First-principles data

formula & symmetry & functional & result \\
\hline
Pt$_2$Pd$_2$Rh & C2/m, #12 & DFT-r2SCAN & mean Bader charge (Rh) 0.23 e; mean Bader charge (Pd) 0.07 e; mean Bader charge (Pt) -0.18 e \\
MgFe4(PO4)4 & P-1 & r2SCAN+U & mean Bader charge (Mg) 1.78 e; mean Bader charge (Fe) 1.75 e; mean Bader charge (P) 3.88 e; mean Bader charge (O) -1.52 e \\